## CuNiNb6 (I4/mmm), (100) slab, 6.9 Å film
WC results
workfunction: 4.06 eV

## HfVS2Se2, neutral S vacancy (next to 1 Hf and 2 V) in a sheet, 36-atom cell
optPBE-vdW results
remark: doubtful
workfunction: 5.54 eV